First-principles data

Within r2SCAN meta-GGA, a (100)-oriented tetragonal ZrO₂ surface (21.7 Å thick film) is found to have an ionisation energy of 6.03 eV.